benzotriazole adsorbed on amorphous Al2O3 with 7.2 OH per nm², molecular adsorbate, areal density 0.90 nm⁻²
functional: r²SCAN+rVV10
remark: not checked against measurements; one small patch, and a learned potential made the glass; the surface is metastable, as it has a lower form
E$_{slab}$+ads − E$_{slab}$ − E$_{ads}$,free: -1.53 eV

SiH$_{3}$OH adsorbed on the Mo(111) surface
functional: rev-vdW-DF2
remark: this method missed its lab check
chemisorption or physisorption energy (negative if bound): -1.82 eV
reaction energy to form it from the gases H$_{2}$O, SiH$_{4}$ and H$_{2}$: -2.45 eV

Al(CH3)3 adsorbed on Al-terminated θ-CuAl2(001) precovered with 1.6 hfac per nm², 1.83 nm² cell, hfac: hexafluoroacetylacetonate
functional: RPBE//rev-vdW-DF2
remark: the same calculation in rev-vdW-DF2 missed its lab check on clean surfaces; the surface itself rearranges
chemisorption or physisorption energy (negative if bound): -0.02 eV

adsorbed atomic F on Si-terminated IrSi(011) (cell with b < a < c)
functional: r²SCAN+rVV10//rev-vdW-DF2
remark: the same calculation in rev-vdW-DF2 missed its lab check
chemisorption or physisorption energy (negative if bound): -5.49 eV
E$_{form}$ using HF gas and H$_{2}$ gas as references: -1.82 eV

AlMe3 adsorbed on amorphous Si2N2O with 1.7 NH2, 3.4 OH and 3.4 NH per nm², molecular adsorbate, areal density 0.85 nm⁻²
functional: RPBE-D3//r²SCAN+rVV10
remark: not checked against measurements; one small patch, and a learned potential made the glass; counts from the monomer, though the vapour can be largely dimers; the surface is metastable, as it has a lower form
E$_{slab}$+ads − E$_{slab}$ − E$_{ads}$,free: -1.18 eV

PCl3 adsorbed on bare monoclinic ZrO2(-111), coverage 0.75 per nm², intact
functional: HSE06-D3//r²SCAN+rVV10
remark: not checked against measurements; at best metastable, as a reacted form is lower in r2SCAN+rVV10
E$_{slab}$+ads − E$_{slab}$ − E$_{ads}$,free: -1.24 eV

CH$_{3}$CH$_{2}$OH on EtCp-precovered Ru(0001) (1.9 EtCp/nm²), periodic surface cell of 1.59 square nanometres
functional: rev-vdW-DF2
remark: this method missed its lab check on clean surfaces
chemisorption or physisorption energy (negative if bound): -0.65 eV

CO on the hydroxylated (001) facet of anatase-phase TiO$_{2}$ carrying 4.7 terminal OH groups per nm², molecular adsorbate, areal density 0.78 nm⁻²
functional: RPBE-D3//r²SCAN+rVV10
remark: not checked against measurements; the real surface's reconstruction is left out
E$_{slab}$+ads − E$_{slab}$ − E$_{ads}$,free: -0.25 eV

SiH$_{4}$/α-quartz SiO$_{2}$(0001) (bare, Si–O–Si-terminated), molecular adsorbate, areal density 0.70 nm⁻²
functional: HSE06-D3//r²SCAN+rVV10
remark: not checked against measurements
E$_{slab}$+ads − E$_{slab}$ − E$_{ads}$,free: -0.24 eV

F adatom on clean Nb(110), at an adsorbate coverage of 0.81 per square nanometre
functional: vdW-DF2
remark: the same calculation in r2SCAN+rVV10 missed its lab check
E$_{slab}$+ads − E$_{slab}$ − E$_{ads}$,free: -5.68 eV
adsorption energy with respect to 1/2 F$_{2}$(g): -4.76 eV

H$_{2}$S adsorbed on GaN(0001) with 3/4 ML Cl (three Cl per four top Ga atoms), molecular adsorbate, areal density 0.95 nm⁻²
functional: HSE06-D3//r²SCAN+rVV10
remark: not checked against measurements; the slab has an unscreened polarization field; a bond of the surface opens
E$_{slab}$+ads − E$_{slab}$ − E$_{ads}$,free: -0.61 eV

XeF$_{2}$(ads) on clean Pt(111), molecular adsorbate, areal density 0.94 nm⁻²
functional: r²SCAN+rVV10
remark: this method missed its lab check; a lower site may have been missed; at best metastable, as a reacted form is lower in r2SCAN+rVV10
E$_{slab}$+ads − E$_{slab}$ − E$_{ads}$,free: -0.50 eV

aniline adsorbed on bare In0.5Ga0.5As(110), coverage 0.69 per nm², intact
functional: r²SCAN+rVV10
remark: this method missed its lab check; the alloy is an ordered stand-in
E$_{slab}$+ads − E$_{slab}$ − E$_{ads}$,free: -1.37 eV

Sn(NMe2)4 adsorbed on Si(111), with one H on each top Si atom, molecular adsorbate, areal density 0.87 nm⁻²
functional: HSE06-D3//r²SCAN+rVV10
remark: not checked against measurements
E$_{slab}$+ads − E$_{slab}$ − E$_{ads}$,free: -0.62 eV

MeOH adsorbed on hydroxylated wurtzite ZnO(0001), with 5.6 bridging OH per nm², molecular adsorbate, areal density 0.92 nm⁻²
functional: r²SCAN+rVV10
remark: not checked against measurements; the slab has an unscreened polarization field; a bond of the surface opens
E$_{slab}$+ads − E$_{slab}$ − E$_{ads}$,free: -1.31 eV

BuPO3H2 adsorbed on bare TiN(100), coverage 0.56 per nm², intact
functional: r²SCAN+rVV10
remark: this method missed its lab check; at best metastable, as a reacted form is lower in r2SCAN+rVV10
E$_{slab}$+ads − E$_{slab}$ − E$_{ads}$,free: -1.79 eV